DFT results

At the DFT-r2SCAN level, Sr3PdCu3 (C2/m, no. 12) shows a Pd 4d orbital occupancy per atom of 9.7, a centre of gravity of the occupied Pd 4d states with respect to the Fermi energy of -2.84 eV, a Cu 3d orbital occupancy per atom of 9.9 and a centre of gravity of the occupied Cu 3d states with respect to the Fermi energy of -2.82 eV.
At the DFT-r2SCAN level, GaRh3O6 (P2/m, no. 10) shows a Ga 4s orbital occupancy per atom of 0.6, a centre of gravity of the occupied Ga 4s states with respect to the Fermi energy of -6.85 eV, a Ga 4p orbital occupancy per atom of 0.7, a centre of gravity of the occupied Ga 4p states with respect to the Fermi energy of -5.50 eV, a Rh 4d orbital occupancy per atom of 7.3 and a centre of gravity of the occupied Rh 4d states with respect to the Fermi energy of -2.78 eV.
At the DFT-r2SCAN level, SrMg2ZnGe (I4mm, no. 107) shows a Zn 3d orbital occupancy per atom of 10, a centre of gravity of the occupied Zn 3d states with respect to the Fermi energy of -7.29 eV, a Ge 4s orbital occupancy per atom of 1.8, a centre of gravity of the occupied Ge 4s states with respect to the Fermi energy of -8.22 eV, a Ge 4p orbital occupancy per atom of 4.4 and a centre of gravity of the occupied Ge 4p states with respect to the Fermi energy of -1.96 eV.
According to DFT-r2SCAN, LaOsGe3 (I4mm, no. 107) has a La 5d orbital occupancy per atom of 2.1, a centre of gravity of the occupied La 5d states with respect to the Fermi energy of -2.87 eV, a La 4f orbital occupancy per atom of 0.2, a centre of gravity of the occupied La 4f states with respect to the Fermi energy of -1.72 eV, an Os 5d orbital occupancy per atom of 7.2 and a centre of gravity of the occupied Os 5d states with respect to the Fermi energy of -2.64 eV.
At the DFT-r2SCAN level, Sr2In3 (Fdd2, no. 43) shows an In 5s orbital occupancy per atom of 1.3, a centre of gravity of the occupied In 5s states with respect to the Fermi energy of -5.11 eV, an In 5p orbital occupancy per atom of 2.5 and a centre of gravity of the occupied In 5p states with respect to the Fermi energy of -1.81 eV.
According to r2SCAN+rVV10, Ba4CaPo5 (R-3m, no. 166) has a Ba 5p orbital occupancy per atom of 6.0, a band center ε_5p − E_VBM of occupied Ba states of -13.00 eV, a Po 6p orbital occupancy per atom of 5.4 and a band center ε_6p − E_VBM of occupied Po states of -1.21 eV.
According to DFT-r2SCAN, Dy2Rh3Si5 (C2/c, no. 15) has a Dy 5d orbital occupancy per atom of 2.3, a centre of gravity of the occupied Dy 5d states with respect to the Fermi energy of -3.13 eV, a Rh 4d orbital occupancy per atom of 8.4, a centre of gravity of the occupied Rh 4d states with respect to the Fermi energy of -3.65 eV, a Si 3p orbital occupancy per atom of 2.7 and a centre of gravity of the occupied Si 3p states with respect to the Fermi energy of -4.17 eV.
According to r2SCAN+U, CeMn2Ge4O12 (P4/nbm, no. 125) has a Ge 4s orbital occupancy per atom of 0.6, a band center ε_4s − E_VBM of occupied Ge states of -8.69 eV, a Ge 4p orbital occupancy per atom of 1.0, a band center ε_4p − E_VBM of occupied Ge states of -5.61 eV, an O 2p orbital occupancy per atom of 5.0 and a band center ε_2p − E_VBM of occupied O states of -3.89 eV.